DFT results

Formula	Space group	Case	Functional	Remark	Result
reaction Ti(CH3)2Cp2(g) + SiH3CH3(g) → TiSi(s) + 16/7 CpH(g) + H2(g) + 11/7 CH4(g)	-	-	ωB97M(2) with measured sublimation enthalpies and rev-vdW-DF2's formation energy of the solid	the same calculation in ωB97M-V missed its lab check	reaction enthalpy at 298 K 0.26 eV
a-SiO₂ between two Ru(0001) contacts (1.1 extra O/nm²)	-	O atom (bonded to 1 Si at 1.61 Å and 1 Ru at 2.04 Å with an angle of 146°; 2.1 Å from the defect's centre; 2.0 Å into the amorphous SiO2 from the electrode's outer plane) at an O vacancy (3.8 Å into the amorphous SiO2 from the electrode's outer plane) in a stack	LAK ΔSCF on r2SCAN geometries	atoms' shifts narrowly missed their lab check; one small model of the interface; the shift's zero is unsure by a few tenths of an eV	O 1s core-level shift relative to the mean binding energy 3 to 5.5 Å from the metal in defect-free amorphous SiO₂ -2.56 eV
RuO4 adsorbed on Ru/Si-terminated CsCl-type RuSi(110) precovered with 16.5 Ru per nm²	-	0.97 nm² of surface per periodic cell	rev-vdW-DF2	this method missed its lab check on clean surfaces; the surface itself rearranges; it may split as it lands	energy of adsorption (negative = exothermic) -6.89 eV; weakening of adsorption relative to the clean surface (positive if weaker) -2.14 eV
ordered Hf₀.₅Zr₀.₅O₂	Pc, no. 7	complex formed by a substitutional F impurity at the O site and a substitutional Y impurity at the Zr site, polar orthorhombic phase, Hf and Zr in alternate (001) planes, charge -1, spin 1/2, on the O site with 1 Hf and 2 Zr at a mean 2.11 Å, about C1 symmetry, nucleus: Zr with 6 O at 2.11 to 2.40 Å and 1 F at 2.19 Å, with the most spin	PBEsol on HSE06 geometries	this charge is never the stable one	atomic spin population (Voronoi partitioning) 0.354 electrons